Q: What does r2SCAN+U+rVV10 give for KAgCoCl6 in C2?
A: The cell volume per atom is 26.4 A^3/atom.

Task: estimate the r2SCAN+U result for CoGaWO6 in P4_2nm.
Answer: W 5d electron count per atom (filled states) 2.9, centroid of the occupied W 5d PDOS (E_VBM = 0) -4.76 eV, O 2p electron count per atom (filled states) 4.9 and centroid of the occupied O 2p PDOS (E_VBM = 0) -3.16 eV

Q: What does r2SCAN+U give for PbFe2(P2O7)2 in P-1?
A: The density of states effective mass for electrons is 7.5 m0, the 300 K effective density of conduction-band states N_C is 5.1e+20 per cm³, the splitting between the lowest CB and the next like-spin CB is 0.08 eV, the energy separation to the opposite-spin conduction band minimum is 0.17 eV, the m_h* is 4.1 m0 and the hole DOS effective mass is 3.4 m0.

Task: estimate the r2SCAN+U result for Ba3Cr2O7 in P-1.
Answer: stiffness coefficient c11 162 GPa, stiffness coefficient c12 63.2 GPa, stiffness coefficient c13 65.5 GPa, stiffness coefficient c22 131 GPa, stiffness coefficient c23 72.7 GPa and stiffness coefficient c33 194 GPa